First-principles data

a 2-atom Mn cluster on monolayer MoTe2, lowest form found, unreacted with the surface
functional: r2SCAN+rVV10
remark: this method missed its lab check; an atom lies within the surface; rests on an intact structure that is metastable against reacting with the surface; its magnetic state differs between methods; the flat form isn't level
E_bind per atom, free-atom reference (positive = stable): 1.69 eV

Sn_3 on Si(100)-(2×1) fully terminated by H at one H per dimer atom, lowest-energy geometry found, no chemical reaction with the support
functional: r2SCAN+rVV10
remark: this method missed its lab check; rests on an intact structure that is metastable against reacting with the surface; the heaped form may be barely stable, or a saddle
E_bind per atom, free-atom reference (positive = stable): 2.13 eV